We ran optB86b-vdW on r2SCAN geometries on silver diffusion via vacancies in Ni₃Si (Pm3̄m) (Ni-site substitutional–vacancy pair, vacancy also on the Ni site) (remark: not checked against measurements; an upper bound; activation energies built on it missed their lab check) and found that its migration barrier in all three dimensions is 1.14 eV and its energy of the highest solute–vacancy exchange transition state above the lowest-energy solute–vacancy pair is 0.43 eV.
We ran PBEsol on r2SCAN geometries on scandium diffusion via vacancies in ZrN (Fm3̄m) (Zr-site substitutional–vacancy pair, vacancy also on the Zr site) (remark: not checked against measurements; activation energies built on it missed their lab check) and found that its migration barrier in all three dimensions is 4.56 eV and its energy of the highest solute–vacancy exchange transition state above the lowest-energy solute–vacancy pair is 3.86 eV.